First-principles data

## SrCaSb (space group I4/mmm)
DFT-r2SCAN results
harmonic average of the effective mass of holes over crystal directions: 1.472 m_0

## BAl2N2As (space group P3m1)
AM05 results
harmonic average of the effective mass of holes over crystal directions: 0.325 m_0

## Tl2PbBr4 (space group C2/m), -3.6% uniaxial strain along [100], other dimensions held
DFT-PBEsol results
harmonic average of the effective mass of holes over crystal directions: 0.337 m_0
total energy per atom referenced to zero strain: 2.075 meV per atom
uniaxial stress (tension positive): -0.440 GPa

## ZrMo2O8 (space group P-3m1), at 3 GPa
rev-vdW-DF2 results
harmonic average of the effective mass of holes over crystal directions: 2.297 m_0

## MoWN4 (space group P-6m2)
DFT-PBEsol results
harmonic average of the effective mass of holes over crystal directions: 0.420 m_0

## C3IN (space group P21/m), on the lattice of C3BrN
vdW-DF-C09 results
remark: doubtful
harmonic average of the effective mass of holes over crystal directions: 0.920 m_0

## Sr2SiCN4 (space group C2/m)
DFT-r2SCAN results
harmonic average of the effective mass of holes over crystal directions: 1.322 m_0

## potassium hexafluorobromate (space group R-3m)
DFT-PBEsol results
harmonic average of the effective mass of holes over crystal directions: 2.792 m_0

## SrMg3SnN4 (space group Cm)
DFT-r2SCAN results
remark: doubtful
harmonic average of the effective mass of holes over crystal directions: 1.193 m_0

## KIrS2 (space group P63/mmc)
DFT-PBEsol results
harmonic average of the effective mass of holes over crystal directions: 0.920 m_0
shear modulus (VRH average): 40.94 GPa
aggregate Young's modulus Y (VRH): 104.2 GPa
C11: 174.3 GPa
C12: 65.16 GPa

## tellurium monoiodide (space group P-1)
r²SCAN+SOC results
harmonic average of the effective mass of holes over crystal directions: 0.967 m_0

## 1T-hafnium diselenide (space group P-3m1), +1.5% uniaxial strain along [0001]
optB88-vdW results
harmonic average of the effective mass of holes over crystal directions: 0.258 m_0
total energy per atom referenced to zero strain: 0.847 meV per atom
uniaxial stress (tension positive): 0.646 GPa

## YSc2Ga3N6 (space group Cm)
DFT-r2SCAN results
harmonic average of the effective mass of holes over crystal directions: 0.758 m_0

## Rb4ZnCdGeSn (space group Cm)
DFT-PBEsol results
harmonic average of the effective mass of holes over crystal directions: 1.005 m_0

## gallium(II) sulfide (space group Pnnm)
DFT (LDA) results
harmonic average of the effective mass of holes over crystal directions: 0.637 m_0
shear modulus (VRH average): 33.61 GPa
aggregate Young's modulus Y (VRH): 81.22 GPa
Poisson's ratio ν_H in the Hill approximation: 0.208
v_L (polycrystal): 4.529 km s⁻¹

## Hf2N2O (space group C2/m), +1% biaxial strain in the (001) plane
DFT-r2SCAN results
harmonic average of the effective mass of holes over crystal directions: 0.917 m_0
total energy per atom referenced to zero strain: 2.873 meV per atom
mean in-plane stress (negative in compression): 4.137 GPa

## Mg2LuSbO6 (space group C2/m)
DFT-r2SCAN results
remark: doubtful
harmonic average of the effective mass of holes over crystal directions: 2.283 m_0

## Cs3VTe4 (space group I-43m)
r²SCAN+D3(BJ)-ATM results
harmonic average of the effective mass of holes over crystal directions: 1.048 m_0

## manganese sulfide (space group I-4m2)
HSE03 results
remark: doubtful
harmonic average of the effective mass of holes over crystal directions: 0.933 m_0

## SrB2S4 (space group Cccm)
DFT-PBEsol results
remark: doubtful
harmonic average of the effective mass of holes over crystal directions: 0.697 m_0

## Mg2MoO5 (space group Cmcm), at 15 GPa
DFT-r2SCAN results
harmonic average of the effective mass of holes over crystal directions: 1.534 m_0

## orthorhombic cadmium diphosphide, at 1 GPa
DFT-PBEsol results
harmonic average of the effective mass of holes over crystal directions: 0.532 m_0

## C4H10 (space group P21/c), -2.4% biaxial strain in the (001) plane
SCC-DFTB+LJ (tight binding) results
harmonic average of the effective mass of holes over crystal directions: 4.154 m_0

## Sr2CdZnO2Te2 (space group P3m1)
SCAN+rVV10 results
harmonic average of the effective mass of holes over crystal directions: 0.351 m_0